Computed values

Formula, System, Method, Remark, Result
rupture of the Si–N bond of Si(OH)3-NH2 (a molecular model of silicon nitride) by a water molecule aided by the H2PO4⁻ anion under aqueous conditions, "3 additional explicit water molecules, 1 M etchant, associative pathway, not the lowest path found", r2SCAN-D4/SMD//B3LYP-D4, this method missed its lab check; ωB97M-V's Si-N barriers are far below those from measured etch rates, "effective activation Gibbs energy at 25 °C (maximum rise above the lowest preceding minimum, reactants included) 21.1 kJ/mol"
wet-etch reaction in which liquid water breaks the Si-Si bond of silicon modeled as a Si(OH)3-Si(SiH3)3 cluster, "associative reaction in pure water with 3 more waters included explicitly, alternative to the lowest route found", ωB97M-V/SMD//B3LYP-D4, this method missed its lab check, "effective activation Gibbs energy at 25 °C (maximum rise above the lowest preceding minimum, reactants included) 71.6 kJ/mol"
the aqueous cleavage of the Si-O bond of SiH2(SiH3)-OH (a cluster model of silicon) by water (helped by H3PO4), "3 further explicit waters, etchant at 1 mol/L, associative path", ωB97M-V/SMD//B3LYP-D4, this method missed its lab check, "effective activation Gibbs energy at 25 °C (maximum rise above the lowest preceding minimum, reactants included) 62.5 kJ/mol; log10(k_Eyring/s⁻¹) per bond at 25 °C with 1 mol/L etchant 1.8; log_10 of the second-order transition-state theory rate constant per bond in M⁻¹ s⁻¹ (25 °C, dilute limit) 1.8"
Si–O bond cleavage in Si(OH)3-OTi(OH)3 (titanium silicate cluster model) by HF with H3O⁺ in aqueous solution, associative route in 1 M pre-associated etchant with 3 extra explicit solvent waters, PBE0-D3(BJ)/SMD//B3LYP-D4, "this method missed its lab check; the metal has fewer neighbors than in many solids, so may react far more easily than its film; the metal may hold too few waters; forms with a further bridge, which can be much lower, were left out", "effective activation Gibbs energy at 25 °C (maximum rise above the lowest preceding minimum, reactants included) 36.5 kJ/mol; log10 of the Eyring rate constant per bond (s⁻¹) at 25 °C and 1 M preassociated etchant 6.4"
aqueous reaction of water with the SiO2 model cluster Si(OH)F2-OSiH3 that breaks the Si–O bond, "1 further explicit water, in pure water, an alternative to the lowest path found, associative path", ωB97M-V/SMD//B3LYP-D4, this method missed its lab check, "effective activation Gibbs energy at 25 °C (maximum rise above the lowest preceding minimum, reactants included) 67.0 kJ/mol"
oxidation by aqueous H2O2 plus HF of the Si-Si back bond of Si(OH)-Si at a corner of an H-capped Si10 cluster ((111) model), "3 extra waters included explicitly, relative to the preassociated etchant at 1 M, multistep oxidation path", LC-ωPBE-D3(BJ)/SMD//B3LYP-D4, this method missed its lab check, "effective activation Gibbs energy at 25 °C (maximum rise above the lowest preceding minimum, reactants included) 125.5 kJ/mol; log10 of the Eyring rate constant per bond (s⁻¹) at 25 °C and 1 M preassociated etchant -9.2"
aqueous-phase scission of the aluminum–antimony bond in Al(OH)2(H2O)-SbH2 (a molecular model for AlSb) by HCl, "microsolvated by 3 additional H2O, c(preassociated etchant) = 1 mol/L, entering ligand first adds to the metal center", LC-ωPBE-D3(BJ)/SMD//B3LYP-D4, "this method missed its lab check; the metal has fewer neighbors than in many solids, so may react far more easily than its film; the metal may hold too few waters; ωB97M-V's barriers on metals are below measured ones", "effective activation Gibbs energy at 25 °C (maximum rise above the lowest preceding minimum, reactants included) 37.5 kJ/mol; log10 of the Eyring rate constant per bond (s⁻¹) at 25 °C and 1 M preassociated etchant 6.2"
Ge–Ge bond scission in the Ge model cluster Ge(OH)2F–GeH3 by F⁻(aq), "3 additional explicit water molecules, 1 M etchant, associative pathway, not the lowest path found", ωB97M-V/C-PCM//B3LYP-D4, this method missed its lab check; ωB97M-V's barriers for Ge and SiGe are far above those from measured etch rates, "effective activation Gibbs energy at 25 °C (maximum rise above the lowest preceding minimum, reactants included) 127.2 kJ/mol"
"aqueous cleavage of the Si-O bond of Si-OH at a corner of the cube Si8O12, whose other corners bear H (a cluster model of SiO2) by HF2⁻", "1 M etchant, 3 more waters treated explicitly, associative channel", ωB97M-V/SMD//B3LYP-D4, this method missed its lab check, "effective activation Gibbs energy at 25 °C (maximum rise above the lowest preceding minimum, reactants included) 57.6 kJ/mol; log10(k_Eyring/s⁻¹) per bond at 25 °C with 1 mol/L etchant 2.7; log_10 of the second-order transition-state theory rate constant per bond in M⁻¹ s⁻¹ (25 °C, dilute limit) 2.7"
the aqueous oxidation of the Si-Ge bond of Si(GeH3)2(OH)-GeH3 (a cluster model of SiGe) by peracetic acid with HF, "3 further explicit waters, etchant at 1 mol/L, its parts already together, multistep oxidation", ωB97M-V/C-PCM//B3LYP-D4, this method missed its lab check; ωB97M-V's barriers for Ge and SiGe are far above those from measured etch rates, "effective activation Gibbs energy at 25 °C (maximum rise above the lowest preceding minimum, reactants included) 87.9 kJ/mol; log10 of the Eyring rate constant per bond (s⁻¹) at 25 °C and 1 M preassociated etchant -2.6"
"breaking of the Sc-N bond in a cluster model of ScN, Sc(OH)F(H2O)-NHSc(OH)2(H2O), on reaction with OH⁻ in the aqueous phase", "extra explicit H2O: 3, etchant: 1 mol/L, reaction type: hydrolysis", LC-ωPBE-D3(BJ)/SMD//B3LYP-D4, "this method missed its lab check; the metal has fewer neighbors than in many solids, so may react far more easily than its film; the metal may hold too few waters; ωB97M-V's barriers on metals are below measured ones; forms with a further bridge, which can be much lower, were left out", "effective activation Gibbs energy at 25 °C (maximum rise above the lowest preceding minimum, reactants included) 46.0 kJ/mol; log10(k_Eyring/s⁻¹) per bond at 25 °C with 1 mol/L etchant 4.7"
Ge–Si bond cleavage in GeH2(SiH3)-SiH3 (a cluster model of SiGe) by F⁻ in aqueous solution, "direct mechanism with no adduct intermediate, 4 additional explicit waters, etchant concentration 1 mol/L", r2SCAN-D4/SMD//B3LYP-D4, this method missed its lab check; ωB97M-V's barriers for Ge and SiGe are far above those from measured etch rates, "effective activation Gibbs energy at 25 °C (maximum rise above the lowest preceding minimum, reactants included) 173.0 kJ/mol; log10(k_Eyring/s⁻¹) per bond at 25 °C with 1 mol/L etchant -17.5"
OH⁻ attack on Si(SiH3)3-H (a cluster representing silicon) with Si–H cleavage in water, "6 additional explicit water molecules, 1 M etchant, associative pathway, not the lowest path found", ωB97M-V/C-PCM//B3LYP-D4, this method missed its lab check, "effective activation Gibbs energy at 25 °C (maximum rise above the lowest preceding minimum, reactants included) 84.4 kJ/mol"
aqueous-phase scission of the aluminum–arsenic bond in Al(OH)2(H2O)-AsH2 (a molecular model for AlAs) by H3PO4, "3 additional explicit waters, etchant concentration 1 mol/L, via initial coordination of the entering group to the metal", r2SCAN-D4/SMD//B3LYP-D4, "this method missed its lab check; the metal has fewer neighbors than in many solids, so may react far more easily than its film; the metal may hold too few waters; ωB97M-V's barriers on metals are below measured ones", "effective activation Gibbs energy at 25 °C (maximum rise above the lowest preceding minimum, reactants included) 38.7 kJ/mol; log10(k_Eyring/s⁻¹) per bond at 25 °C with 1 mol/L etchant 6.0"
cleavage of the SiH2-Si backbond by NH2O⁻ in water on an edge of the H-capped Si10 cage model of Si(100), "1 M etchant, 3 more waters treated explicitly, associative channel", ωB97M-V/SMD//B3LYP-D4, this method missed its lab check, "effective activation Gibbs energy at 25 °C (maximum rise above the lowest preceding minimum, reactants included) 49.9 kJ/mol; log10(k_Eyring/s⁻¹) per bond at 25 °C with 1 mol/L etchant 4.1; log_10 of the second-order transition-state theory rate constant per bond in M⁻¹ s⁻¹ (25 °C, dilute limit) 4.1"
reaction in which peracetic acid oxidizes the Ge–Si bond of the SiGe model cluster Ge(OH)F2–SiH3 in water, "3 addl. explicit H2O, 1 M etchant, alt. path (not lowest found), stepwise oxidation", PBE0-D3(BJ)/SMD//B3LYP-D4, "this method missed its lab check; rough, as a constrained structure stands in for a saddle; ωB97M-V's barriers for Ge and SiGe are far above those from measured etch rates", "effective activation Gibbs energy at 25 °C (maximum rise above the lowest preceding minimum, reactants included) 38.4 kJ/mol"
acid hydrolysis of the Ge-Ge bond of Ge(GeH3)2(OH)-GeH3 with H3O⁺ in aqueous solution (germanium cluster model), "direct mechanism with no adduct intermediate, 3 additional explicit waters, etchant concentration 1 mol/L", r2SCAN-D4/SMD//B3LYP-D4, "this method missed its lab check; probably too high, as the hydronium must stay beside the bond; ωB97M-V's barriers for Ge and SiGe are far above those from measured etch rates", "effective activation Gibbs energy at 25 °C (maximum rise above the lowest preceding minimum, reactants included) 162.1 kJ/mol; log10(k_Eyring/s⁻¹) per bond at 25 °C with 1 mol/L etchant -15.6"
"Ge–Si bond-breaking reaction in the etching of SiGe by aqueous HF2⁻ with NH4⁺, modeled by the GeH(SiH3)2-SiH3 cluster", "adduct-free direct pathway, 1 M etchant as a preformed complex, 3 added explicit waters", ωB97M-V/SMD//B3LYP-D4, this method missed its lab check; ωB97M-V's barriers for Ge and SiGe are far above those from measured etch rates, "effective activation Gibbs energy at 25 °C (maximum rise above the lowest preceding minimum, reactants included) 175.0 kJ/mol; log10 of the Eyring rate constant per bond (s⁻¹) at 25 °C and 1 M preassociated etchant -17.9"
"Ge-O bond scission of GeF3-OSi(OH)3 by water in aqueous solution, as a cluster model of Ge silicate", "associative reaction in pure water with 3 more waters included explicitly, alternative to the lowest route found", PBE0-D3(BJ)/SMD//B3LYP-D4, this method missed its lab check, "effective activation Gibbs energy at 25 °C (maximum rise above the lowest preceding minimum, reactants included) 49.6 kJ/mol"
Ge–Ge bond rupture on HF2⁻ attack in aqueous medium (germanium represented by the cluster Ge(OH)F2–GeH3), "1 M etchant, 3 more waters treated explicitly, associative channel", ωB97M-V/SMD//B3LYP-D4, "this method missed its lab check; B3LYP-D4 and ωB97M-V disagree, so the saddle may be misplaced; ωB97M-V's barriers for Ge and SiGe are far above those from measured etch rates", "effective activation Gibbs energy at 25 °C (maximum rise above the lowest preceding minimum, reactants included) 134.3 kJ/mol; log10(k_Eyring/s⁻¹) per bond at 25 °C with 1 mol/L etchant -10.7; log_10 of the second-order transition-state theory rate constant per bond in M⁻¹ s⁻¹ (25 °C, dilute limit) -10.7"
aqueous cleavage of the Si-As bond of SiF3-AsH2 (a cluster model of arsenic-doped silicon) by HF, "1 M etchant, 3 more waters treated explicitly, associative channel", ωB97M-V/SMD//B3LYP-D4, this method missed its lab check, "effective activation Gibbs energy at 25 °C (maximum rise above the lowest preceding minimum, reactants included) 44.0 kJ/mol; log10(k_Eyring/s⁻¹) per bond at 25 °C with 1 mol/L etchant 5.1; log_10 of the second-order transition-state theory rate constant per bond in M⁻¹ s⁻¹ (25 °C, dilute limit) 5.1"
H3O⁺-assisted Si–O scission of Si(NH2)2(OH)-OSiH3 (SiON cluster model) by H3PO4 in water, "3 additional explicit water molecules, 1 M preassociated etchant, alternative associative pathway, not the lowest path found", PBE0-D3(BJ)/SMD//B3LYP-D4, "this method missed its lab check; rough, as a constrained structure stands in for a saddle", "effective activation Gibbs energy at 25 °C (maximum rise above the lowest preceding minimum, reactants included) 53.2 kJ/mol"
aqueous-phase scission of the silicon–nitrogen bond in SiF3-NHSi(CH3)3 (a molecular model for SiCN) by H3PO4, "3 additional explicit water molecules, 1 M etchant, associative pathway, not the lowest path found", r2SCAN-D4/SMD//B3LYP-D4, "this method missed its lab check; rough, as a constrained structure stands in for a saddle; ωB97M-V's Si-N barriers are far below those from measured etch rates", "effective activation Gibbs energy at 25 °C (maximum rise above the lowest preceding minimum, reactants included) 62.1 kJ/mol"
oxidative attack of H2O2 on the Cd–Se bond of the Cd(OH)(H2O)2–SeH cluster model of CdSe in water, "3 addl. explicit H2O, 1 M etchant, alt. path (not lowest found), stepwise oxidation", LC-ωPBE-D3(BJ)/SMD//B3LYP-D4, "this method missed its lab check; the vibrations don't confirm a saddle; the metal has fewer neighbors than in many solids, so may react far more easily than its film; the metal may hold too few waters; ωB97M-V's barriers on metals are below measured ones", "effective activation Gibbs energy at 25 °C (maximum rise above the lowest preceding minimum, reactants included) 149.5 kJ/mol"
"aqueous oxidation of the Si-Ge bond of SiH2-Ge on an edge of a ten-atom cage cut from silicon and capped with H, as on a (100) face, with Si elsewhere (a cluster model of SiGe) by peracetic acid", "3 extra explicit waters, c(etchant) = 1 mol/L, oxidation in one step", PBE0-D3(BJ)/SMD//B3LYP-D4, this method missed its lab check; a structure keeps a stray imaginary mode; ωB97M-V's barriers for Ge and SiGe are far above those from measured etch rates, "effective activation Gibbs energy at 25 °C (maximum rise above the lowest preceding minimum, reactants included) 102.0 kJ/mol; log10(k_Eyring/s⁻¹) per bond at 25 °C with 1 mol/L etchant -5.1"
the aqueous cleavage of the Si-H bond of SiH3-H by water (helped by H3PO4), "3 further explicit waters, etchant at 1 mol/L, direct path with no adduct", DLPNO-CCSD(T)/CBS//B3LYP-D4 plus ωB97M-V/SMD solvation, this method missed its lab check, "effective activation Gibbs energy at 25 °C (maximum rise above the lowest preceding minimum, reactants included) 142.7 kJ/mol; log10(k_Eyring/s⁻¹) per bond at 25 °C with 1 mol/L etchant -12.2"
the aqueous oxidation of the Si-Ge bond of Si(GeH3)(OH)F-GeH3 (a cluster model of SiGe) by H2O2, "3 further explicit waters, etchant at 1 mol/L, multistep oxidation", ωB97M-V/SMD//B3LYP-D4, this method missed its lab check; ωB97M-V's barriers for Ge and SiGe are far above those from measured etch rates, "effective activation Gibbs energy at 25 °C (maximum rise above the lowest preceding minimum, reactants included) 83.9 kJ/mol; log10(k_Eyring/s⁻¹) per bond at 25 °C with 1 mol/L etchant -1.9; log_10 of the second-order transition-state theory rate constant per bond in M⁻¹ s⁻¹ (25 °C, dilute limit) -1.9"
aqueous HF2⁻ attack on the Sn-O bond joining Sn(CH3)(OH)2 and OSn(OH)2CH3 in a tin-oxo resist cluster model, "3 additional explicit waters, etchant concentration 1 mol/L, via initial coordination of the entering group to the metal", ωB97M-V/SMD//B3LYP-D4, "this method missed its lab check; the metal has fewer neighbors than in many solids, so may react far more easily than its film; the metal may hold too few waters; ωB97M-V's barriers on metals are below measured ones; forms with a further bridge, which can be much lower, were left out", "effective activation Gibbs energy at 25 °C (maximum rise above the lowest preceding minimum, reactants included) 26.7 kJ/mol; log10(k_Eyring/s⁻¹) per bond at 25 °C with 1 mol/L etchant 8.1"
oxidative attack of H2O2 on the Cd–S bond of the Cd(OH)(H2O)2–SH cluster model of CdS in water, "3 further explicit waters, etchant at 1 mol/L, a second alternative to the lowest path found, multistep oxidation", ωB97M-V/SMD//B3LYP-D4, "this method missed its lab check; a structure keeps a stray imaginary mode; probably too high, as this functional overestimates saddles with a long O-O bond; the metal has fewer neighbors than in many solids, so may react far more easily than its film; the metal may hold too few waters; ωB97M-V's barriers on metals are below measured ones", "effective activation Gibbs energy at 25 °C (maximum rise above the lowest preceding minimum, reactants included) 135.9 kJ/mol"
"aqueous cleavage of the Sn-O bond of Sn(OH)3-OZn(OH)(H2O)2 (a cluster model of an oxide of In, Ga, Zn or Sn, such as IGZO or ITO) by oxalic acid", "with 3 more explicit water molecules and 1 mol dm⁻³ etchant, entering group attaches to the metal first, not the most favourable route found", ωB97M-V/SMD//B3LYP-D4, "this method missed its lab check; the metal has fewer neighbors than in many solids, so may react far more easily than its film; the metal may hold too few waters; ωB97M-V's barriers on metals are below measured ones; forms with a further bridge, which can be much lower, were left out", "effective activation Gibbs energy at 25 °C (maximum rise above the lowest preceding minimum, reactants included) 47.1 kJ/mol"
cleavage of the Si–Si bond in the Si cluster model Si(OH)3-SiH(SiH3)2 by aqueous OH⁻, "1 M etchant, 3 more waters treated explicitly, associative channel", ωB97M-V/SMD//B3LYP-D4, this method missed its lab check, "effective activation Gibbs energy at 25 °C (maximum rise above the lowest preceding minimum, reactants included) 51.0 kJ/mol; log10(k_Eyring/s⁻¹) per bond at 25 °C with 1 mol/L etchant 3.9; log_10 of the second-order transition-state theory rate constant per bond in M⁻¹ s⁻¹ (25 °C, dilute limit) 6.8"
Si–O bond cleavage in Si(OSiH3)3-OSiH3 (SiO2 cluster model) by two HF molecules in aqueous solution, associative route in 1 M pre-associated etchant with 3 extra explicit solvent waters, ωB97M-V/C-PCM//B3LYP-D4, this method missed its lab check, "effective activation Gibbs energy at 25 °C (maximum rise above the lowest preceding minimum, reactants included) 77.7 kJ/mol; log10 of the Eyring rate constant per bond (s⁻¹) at 25 °C and 1 M preassociated etchant -0.8"